Computed values

tetragonal ordered Cd0.8Hg0.2S (I-4m2) / DFT-PBE / calculated smallest direct gap 0.659 eV
Au2PbS3 (Cc), -0.5% uniaxial strain along [010] / DFT-PBE / calculated smallest direct gap 0.333 eV